DFT results

compound; system; theory; remark; result
freestanding HfO2 membrane with (101) faces and 8 cation layers, derived from the polar oIII polymorph (Pca2_1); c as the polar axis, uptake of 3 H2O per surface in a 36 Å² cell; r²SCAN+rVV10; "not checked against measurements; it may have no barrier to the lower form; only metastable"; "mean bond length in cation layer 1 (counted from the polarization's positive face) 2.113 Å; mean bond length in cation layer 2 (counted from the polarization's positive face) 2.115 Å; mean bond length in cation layer 3 (counted from the polarization's positive face) 2.123 Å; mean bond length in cation layer 4 (counted from the polarization's positive face) 2.120 Å; mean bond length in cation layer 5 (counted from the polarization's positive face) 2.123 Å; mean bond length in cation layer 6 (counted from the polarization's positive face) 2.119 Å"
a free-standing (101) film of 5 cation layers cut from tetragonal (P42/nmc) ZrO2; indexed on a 3.6 × 3.6 × 5.2 Å cell, with 3 H2O taken up on each face per 45 Å² cell; r²SCAN+rVV10; not checked against measurements; "mean bond length in cation layer 1 (counted from the surface, mean of both faces) 2.124 Å; mean bond length in cation layer 2 (counted from the surface, mean of both faces) 2.144 Å; mean bond length in cation layer 3 (counted from the surface, mean of both faces) 2.149 Å"
freestanding Hf0.5Zr0.5O2 membrane with (010) faces and 2 cation layers, derived from the polar oIII polymorph (Pca2_1); P_s along c, interleaved Hf and Zr atomic layers, double-sided H2O adsorption, 2 per side per 27 Å² cell; r²SCAN+rVV10; not checked against measurements; mean bond length in cation layer 1 (counted from the surface, mean of both faces) 2.130 Å
free-standing rutile (P42/mnm) TiO2(100) slab with 5 cation layers; bare surfaces; r²SCAN+rVV10; not checked against measurements; "mean bond length in cation layer 1 (counted from the surface, mean of both faces) 1.885 Å; mean bond length in cation layer 2 (counted from the surface, mean of both faces) 1.942 Å; mean bond length in cation layer 3 (counted from the surface, mean of both faces) 1.956 Å"